Computed values

Y3RuNi2 (P4/mmm) by MACE-MPA-0 (machine-learned potential) -> bulk elastic modulus 87 GPa
monoclinic I5In2K3 (C2/m) by GGA-PBEsol -> bulk elastic modulus 14 GPa